When an unsupported 6-cation-layer slab model of the (11-20) surface of α-Al$_{2}$O$_{3}$ (corundum, R-3c) (H$_{2}$O adsorbed on both surfaces at 2 per 36 Å² each, indexed to lattice parameters 4.8, 4.8 and 13.0 Å) is calculated with r2SCAN+rVV10 (remark: not checked against measurements), the 0 K formation energy E$_{f}$ relative to bulk corundum (R-3c) and H$_{2}$O(g) is 104.0 meV per cation.